Computed values

InMg2Ru (#194), Cd substitutional on In, on 1 of 8 sublattice sites by r²SCAN+rVV10 => substitutional energy 0.70 eV
Ru2RhCoAl4 (R3m), (11-20) surface, 4.2 Å film by SevenNet-0 (machine-learned potential) => surface energy per unit area 2.08 J m-2
Co4Ni3 (#71) by PBEsol => density of electronic states g(E) within roughly 0.2 eV on either side of the Fermi level 1.056 states/eV per atom, spin polarisation near the Fermi level -71.15 %, shear modulus (VRH average) 118.9 GPa, isotropic Young's modulus in the Voigt–Reuss–Hill (VRH) scheme 305.6 GPa, maximum local spin moment 1.705 μ_B, isotropic Poisson ratio (VRH) 0.285
As2Cs3Ga (#15) by PBEsol => formation energy from the elements -0.41 eV/atom
As4BGa7Sb4 (#38) by LDA (remark: doubtful: it includes the strain energy of another functional's geometry) => formation energy from the elements -0.12 eV/atom
AlCo15Si16 (#146) by BEEF-vdW => theoretical occupied-unoccupied gap 0.000 eV
C8La (10-11) surface (#191), 12.7 Å thick layer by r2SCAN => electron work function 1.88 eV
BaNb2O6 (#55), Pb substitutional on Nb, with 25% lead by r²SCAN+rVV10 => maximum local spin moment 0.288 μ_B
Co6NiRh (#123) by PBEsol => volume 10.8 Å³ per atom
Nb2O11SrV2 (#8), Ta substitutional on vanadium (site 1 of 2), on 1 of 4 sublattice sites by PBEsol => substitutional energy -0.72 eV
BaCo2F6 (11-20) surface (#162), 5.3 Å thick layer by r²SCAN+rVV10 => VBM depth below vacuum 5.41 eV
KLiO (001) surface (#64), 9.6 Å thick layer by GW (G0W0@PBE) => theoretical VBM–CBM gap 4.00 eV
BaGaO5Ta (110) surface (#15), 10.7 Å thick layer by HSE12 => theoretical minimum direct band gap 5.791 eV
BiMgPt6 (#123), neutral Pt vacancy (next to 4 Mg and 8 Pt), supercell of 32 atoms by HSE06 => density of electronic states g(E) within roughly 0.4 eV on either side of the Fermi level 0.375 states/eV per atom
K2P3 (#70) by TPSSh => theoretical widest band gap in the vicinity of the Fermi level 1.790 eV, theoretical occupied-unoccupied gap 1.790 eV
HfO8Sn3 (#71), neutral O vacancy (site 1 of 3), 24-atom host supercell, chemical potentials taken from the elemental phases by MACE-MPA-0 (machine-learned potential) => E_f 4.39 eV
Sc4ZrCu (P4/mmm) by r2SCAN => length of lattice vector a 3.206 Å, cell parameter along the c axis 12.94 Å
CoRhSe4Ti (010) surface (#8), 7.0 Å thick layer by r2SCAN => VBM depth below vacuum 5.25 eV
CoCu3Ni (#8) by EAM (force field) (remark: doubtful: the cell and its end members may not have kept one structure) => mixing energy relative to Co4Ni and Cu4Ni in the I4/m structure 12.81 meV/atom
thortveitite-type Ge2O7Sc2, Cr substitutional on Ge, on 1 of 6 sublattice sites by DD-RSH-CAM => theoretical widest band gap in the vicinity of the Fermi level 6.761 eV, theoretical occupied-unoccupied gap 6.761 eV, total spin moment per cell 2 μ_B, maximum local spin moment 1.775 μ_B
CdHg6S4Se2Te2Zn (#8) by PBEsol => mixing energy relative to CdHg3S2TeSe and ZnHg3S2TeSe in the Imm2 structure 0.623 meV/atom
Pt2ScSrZn (100) surface (#119), 8.3 Å thick layer by HSE06 => theoretical VBM–CBM gap 0.00 eV
tetragonal Heusler CoRh2Sb (100) surface, 3.9 Å thick layer by PBEsol => density of electronic states g(E) within roughly 0.2 eV on either side of the Fermi level 1.405 states/eV per atom, spin polarisation near the Fermi level -36.89 %, maximum local spin moment 1.610 μ_B
BaNiSi (#129) by HSE06 => density of electronic states g(E) within roughly 0.2 eV on either side of the Fermi level 0.483 states/eV per atom
In8PAs3Sb4 (R3m) by r2SCAN => length of lattice vector a 4.462 Å, cell parameter along the c axis 87.51 Å
WMoCuAl9 (P312), neutral Cu-on-Al antisite (site 1 of 4), 36-atom cell by r2SCAN => density of electronic states g(E) within roughly 0.4 eV on either side of the Fermi level 0.472 states/eV per atom
HfTaCN (P3m1), O substituting for C, 1 in 9 by r²SCAN+rVV10 => density of electronic states g(E) within roughly 0.4 eV on either side of the Fermi level 0.245 states/eV per atom
NbMoCr4 (F-43m), neutral Cr vacancy, 24-atom cell by MVS => density of electronic states g(E) within roughly 0.4 eV on either side of the Fermi level 1.112 states/eV per atom
Ni4Pt5 (#139) by MEAM (force field) => shear modulus (VRH average) 71.92 GPa, isotropic Young's modulus in the Voigt–Reuss–Hill (VRH) scheme 196.1 GPa, single-crystal elastic constant C11 352.8 GPa, single-crystal elastic constant C12 179.1 GPa, single-crystal elastic constant C13 203.7 GPa, single-crystal elastic constant C33 281.0 GPa
rhombohedral BiAlO3 (R3c), Zr substituting for Al, 1 in 8 by r2SCAN => substitutional energy 0.82 eV
ordered AlAs0.75Sb0.25 (#156), neutral antisite Al on the As sublattice (site 4 of 6), 64-atom host supercell, chemical potentials taken from the elemental phases by PET-MAD-S 1.6+D3(BJ) (machine-learned potential) => E_f 4.28 eV
K2O5S2 (#11) by PBEsol => formation energy from the elements -1.66 eV/atom; vs expt.: formation enthalpy -362.6 kcal/mol, or -1.747 eV/atom (298 K)